First-principles data

r2SCAN gives barium scandium hafnium oxide (BaSc2HfO6) [R3, No. 146] an average high-frequency dielectric constant of 4.274, a long-wavelength index of refraction (isotropic average) of 2.067 and a signed birefringence (nε − nω) of -0.064.
PBEsol predicts that thortveitite-type Sc2Ge2O7 (-1.5% biaxial strain in the (100) plane) has an E_strained − E_unstrained of 3.108 meV per atom and an average in-plane stress (tensile positive) of -2.677 GPa.
HISS gives lanthanum nickel silicide (LaNiSi2) [R-3m, No. 166] (on the lattice of SrNiSi2) a density of states within about 0.2 eV of the Fermi energy of 0.304 states/eV per atom and a Fermi-surface average of vF of 7.344 10⁵ m/s.
PBEsol predicts that NbZrW intermetallic [Imma, No. 74] has a formation energy per atom of 0.3 eV per atom.
r2SCAN gives CrRh intermetallic [P4/mmm, No. 123] a formation energy per atom of 0.1 eV per atom.
HSE06 gives ZnPdNiIn intermetallic [F-43m, No. 216] a bulk modulus B of 137 GPa.
r2SCAN gives calcium rhodium phosphide (CaRhP) [I41md, No. 109] a (ρλ)_c of 33.37 10⁻¹⁶ Ω m².
MS-B86bl predicts that YZr2Rh3 intermetallic [P4/mmm, No. 123] (remark: doubtful) has a density of states within about 0.2 eV of the Fermi energy of 0.878 states/eV per atom.